DFT results

amorphous InGaZnO_x (In/Ga/Zn molar ratio 1/1/4), 84 O atoms, defect-free, quenched sample 6 by r2SCAN meta-GGA (remark: not checked against measurements; a learned potential made the glass) => σ of the initial-state O 1s CLS over atoms 0.30 eV, minimum initial-state O 1s binding energy shift relative to the mean -0.67 eV, initial-state EB,max − ⟨EB⟩ for the O 1s level of these atoms 0.64 eV
amorphous In-Ga-Zn oxide (In:Ga:Zn = 1:3:6), 84 O atoms, defect-free, quenched sample 5 by r2SCAN meta-GGA (remark: not checked against measurements; a learned potential made the glass) => σ of the initial-state O 1s CLS over atoms 0.36 eV, minimum initial-state O 1s binding energy shift relative to the mean -0.82 eV, initial-state EB,max − ⟨EB⟩ for the O 1s level of these atoms 1.12 eV